First-principles data

r2SCAN+rVV10 gives orthorhombic As1 Ba2 Bi1 Mg1 (space group Cmc2₁, orthorhombic) (temp. 300 K) a 100 × F_cubic/F_harmonic at classical thermal displacements of 19, a percentage share of four-phonon interactions in the scattering of heat-conducting phonons of 6 and a tunnelling contribution as a percentage of thermal conductivity of 3. r2SCAN+U gives K2Mn3(HPO3)4 (space group R-3m) (at 300 K) a 100 × F_cubic/F_harmonic at classical thermal displacements of 15, a percentage share of four-phonon interactions in the scattering of heat-conducting phonons of 17 and a tunnelling contribution as a percentage of thermal conductivity of 19.